DFT results

- zinc-blende SiC, Gd_C defect, charge state +3, off-center Gd, free-carrier scattering neglected, defect concentration 1×10²⁰ cm⁻³: r2SCAN + T-matrix and Boltzmann transport (remark: this method missed its lab check on dopants that give free carriers; the defect's scattering is probably a little low) ⟨τph-def⁻¹⟩ at 2 THz (IFC perturbation only) 0.54 ns⁻¹, ⟨τph-def⁻¹⟩ at 3 THz (IFC perturbation only) 5.2 ns⁻¹, ⟨τph-def⁻¹⟩ at 4 THz (IFC perturbation only) 170 ns⁻¹, ⟨τph-def⁻¹⟩ at 6 THz (IFC perturbation only) 99 ns⁻¹, ⟨τph-def⁻¹⟩ at 8 THz (IFC perturbation only) 230 ns⁻¹, ⟨τph-def⁻¹⟩ at 12 THz (IFC perturbation only) 190 ns⁻¹